First-principles data

r²SCAN+rVV10 gives SiH3(NMe2) adsorbed on fluorinated bixbyite In2O3(111), with 10.1 F per nm² (coverage 0.56 per nm², intact) (remark: one of several forms of this termination) a surface deformation energy of 0.50 eV, a molecular deformation energy on adsorption of 0.32 eV, an interaction energy between the distorted adsorbate and distorted surface of -2.13 eV and a nonlocal dispersion contribution to the adsorption energy of -0.36 eV.
r²SCAN+rVV10 predicts that TaCl₅/chlorinated m-HfO₂(-111) with 2.3 terminal + 6.9 bridging Cl nm⁻² (not dissociated, surface concentration 0.76E14 cm-2) has a surface deformation energy of 0.08 eV, a molecular deformation energy on adsorption of 0.32 eV, an interaction energy between the distorted adsorbate and distorted surface of -1.08 eV, a nonlocal dispersion contribution to the adsorption energy of -0.45 eV, a change in zero-point vibrational energy on adsorption of 0.01 eV and an ω_max of the adsorbate (harmonic) of 412 1/cm.
r²SCAN+rVV10 gives ZrCl₄ adsorbed on InP(100)-(2×2), ending in P dimers with one H each (not dissociated, surface concentration 0.72E14 cm-2) a surface deformation energy of 0.20 eV, a molecular deformation energy on adsorption of 0.97 eV, an interaction energy between the distorted adsorbate and distorted surface of -2.44 eV, a nonlocal dispersion contribution to the adsorption energy of -0.46 eV, a change in zero-point vibrational energy on adsorption of 0.01 eV and an ω_max of the adsorbate (harmonic) of 403 1/cm.
r²SCAN+rVV10 gives adsorbed PH₃ on bare Au(111) (not dissociated, surface concentration 0.86E14 cm-2) (remark: the real surface's reconstruction is left out) a surface deformation energy of 0.06 eV, a molecular deformation energy on adsorption of 0.08 eV, an interaction energy between the distorted adsorbate and distorted surface of -1.08 eV, a nonlocal dispersion contribution to the adsorption energy of -0.25 eV, a change in zero-point vibrational energy on adsorption of 0.08 eV and an ω_max of the adsorbate (harmonic) of 2454 1/cm.
r²SCAN+rVV10 gives SiMe3Cl adsorbed on AlN(10-10), with one NH2 on each top Al and one H on each top N (not dissociated, surface concentration 1.08E14 cm-2) a surface deformation energy of 0.00 eV, a molecular deformation energy on adsorption of 0.00 eV, an interaction energy between the distorted adsorbate and distorted surface of -0.42 eV and a nonlocal dispersion contribution to the adsorption energy of -0.28 eV.
r²SCAN+rVV10 gives WF6 adsorbed on bare 4H-SiC(11-20) (coverage 0.93 per nm², intact) (remark: partly dissociated, with a bond stretched by over 18%; the gap nearly closes, so it's sensitive to the cell and method; at best metastable, as a reacted form is lower in r2SCAN+rVV10) a surface deformation energy of 1.06 eV, a molecular deformation energy on adsorption of 5.57 eV, an interaction energy between the distorted adsorbate and distorted surface of -9.50 eV and a nonlocal dispersion contribution to the adsorption energy of -0.45 eV.
r²SCAN+rVV10 gives ZrCl4 adsorbed on bare β-Si3N4(10-10) (coverage 0.76 per nm², intact) (remark: the gap nearly closes, so it's sensitive to the cell and method; at best metastable, as a reacted form is lower in r2SCAN+rVV10) a surface deformation energy of 0.26 eV, a molecular deformation energy on adsorption of 0.13 eV, an interaction energy between the distorted adsorbate and distorted surface of -1.17 eV, a nonlocal dispersion contribution to the adsorption energy of -0.36 eV, a change in zero-point vibrational energy on adsorption of 0.02 eV and an ω_max of the adsorbate (harmonic) of 450 1/cm.
r²SCAN+rVV10 predicts that Si2Cl6 adsorbed on hydroxylated wurtzite ZnO(0001), with 5.6 bridging OH per nm² (coverage 0.92 per nm², intact) (remark: the slab has an unscreened polarization field; at best metastable, as a reacted form is lower in r2SCAN+rVV10; a bond of the surface opens) has a surface deformation energy of 1.32 eV, a molecular deformation energy on adsorption of 2.30 eV, an interaction energy between the distorted adsorbate and distorted surface of -5.81 eV and a nonlocal dispersion contribution to the adsorption energy of -0.54 eV.
r²SCAN+rVV10 predicts that SiH₃(NiPr₂) adsorbed on α-cristobalite SiO₂(101) with 4.9 F per nm² (not dissociated, surface concentration 0.61E14 cm-2) has a surface deformation energy of 0.01 eV, a molecular deformation energy on adsorption of 0.02 eV, an interaction energy between the distorted adsorbate and distorted surface of -0.51 eV and a nonlocal dispersion contribution to the adsorption energy of -0.34 eV.
r²SCAN+rVV10 predicts that SiMe3(NHSiMe3) adsorbed on bare In0.5Ga0.5As(110) (not dissociated, surface concentration 0.51E14 cm-2) (remark: the alloy is an ordered stand-in) has a surface deformation energy of 0.27 eV, a molecular deformation energy on adsorption of 0.50 eV, an interaction energy between the distorted adsorbate and distorted surface of -1.69 eV and a nonlocal dispersion contribution to the adsorption energy of -0.61 eV.
r²SCAN+rVV10 gives hexafluoroacetylacetone (enol) adsorbed on bare TiN(111), ending in Ti (not dissociated, surface concentration 1.08E14 cm-2) (remark: the slab's magnetism is unchecked; the slab's magnetism is probably much exaggerated; at best metastable, as a reacted form is lower in r2SCAN+rVV10) a surface deformation energy of 0.19 eV, a molecular deformation energy on adsorption of 4.47 eV, an interaction energy between the distorted adsorbate and distorted surface of -9.89 eV and a nonlocal dispersion contribution to the adsorption energy of -0.73 eV.
r²SCAN+rVV10 predicts that an otherwise bare (001) surface of tetragonal β-Mo₂N-type W₂N with adsorbed WF₆ (not dissociated, surface concentration 0.68E14 cm-2) (remark: partly dissociated, with a bond stretched by over 18%; the surface is metastable, as it has a lower form) has a surface deformation energy of 0.65 eV, a molecular deformation energy on adsorption of 5.87 eV, an interaction energy between the distorted adsorbate and distorted surface of -10.66 eV and a nonlocal dispersion contribution to the adsorption energy of -0.61 eV.